Ti2MgCaO6 (space group P21/m) / r²SCAN / electronic dielectric constant: 5.64 / frequency of the lowest-lying optical mode: -147 1/cm / highest zone-centre vibrational frequency including the LO shift: 837 1/cm
Ag2LiCs3Te3 (space group P3m1) / r²SCAN / electronic dielectric constant: 5.51
BaSiN2 (space group I-42d) / r²SCAN / electronic dielectric constant: 5.60 / lowest optical phonon frequency at Γ: 83 1/cm / highest zone-centre vibrational frequency including the LO shift: 1011 1/cm / average frequency ω_avg of the polar lattice vibrations: 121 1/cm
Ga2Li2KCs3F12 (space group P-4m2) / r²SCAN / electronic dielectric constant: 2.24 / lowest optical phonon frequency at Γ: -40 1/cm / highest zone-centre vibrational frequency including the LO shift: 522 1/cm
BeLiRbF4 (space group P63) / r²SCAN / electronic dielectric constant: 1.86
LaFrO2 (space group P3121) / HSE / electronic dielectric constant: 3.16 / frequency of the lowest-lying optical mode: 34 1/cm / highest phonon frequency: 625 1/cm
LaBi3S6 (space group Pmn21) / r²SCAN / electronic dielectric constant: 10.54
SmBiAs2O8 (space group I-4) / r²SCAN / electronic dielectric constant: 4.33 / frequency of the lowest-lying optical mode: 93 1/cm / highest zone-centre vibrational frequency including the LO shift: 877 1/cm / negative-permittivity bandwidth in the 770–1250 cm⁻¹ range: 64 1/cm
PbHfO3 (space group Ima2) / r²SCAN / electronic dielectric constant: 5.48 / lowest optical phonon frequency at Γ: -13 1/cm / highest zone-centre vibrational frequency including the LO shift: 804 1/cm
TaCsB2O6 (space group Cm) / r²SCAN / electronic dielectric constant: 3.23 / lowest optical phonon frequency at Γ: 53 1/cm / highest zone-centre vibrational frequency including the LO shift: 1502 1/cm / average frequency ω_avg of the polar lattice vibrations: 105 1/cm
LaSbO2Se (space group I4mm) / r²SCAN / electronic dielectric constant: 7.99 / lowest optical phonon frequency at Γ: 65 1/cm / highest zone-centre vibrational frequency including the LO shift: 517 1/cm / average frequency ω_avg of the polar lattice vibrations: 78 1/cm
La2Si6O15 (space group P63/m) / r²SCAN / electronic dielectric constant: 2.73 / lowest optical phonon frequency at Γ: 53 1/cm / highest zone-centre vibrational frequency including the LO shift: 1186 1/cm
ZrBaN2 (space group P4/nmm) / r²SCAN / electronic dielectric constant: 6.81
Bi2TeO6 (space group P21/c) / r²SCAN / electronic dielectric constant: 5.44
SrS4O13 (space group C2/c) / r²SCAN / electronic dielectric constant: 2.37
La3NS3 (space group Pnma) / r²SCAN / electronic dielectric constant: 6.39 / lowest optical phonon frequency at Γ: 43 1/cm / highest zone-centre vibrational frequency including the LO shift: 513 1/cm / average frequency ω_avg of the polar lattice vibrations: 145 1/cm